Calculated properties

Formula	Symmetry	Theory	DOS within ~0.2 eV of E$_{F}$ [states/eV per atom]
V	Fd$\bar{3}$m	PBEsol	1.394